DFT results

antimony selenoiodide in Pnma, orthorhombic was studied in an optimally tuned hybrid (PBE-based, with a spin-orbit correction), where its theoretical optimally tuned hybrid-functional separation between the lowest direct gap and the fundamental gap equals 0.07 eV.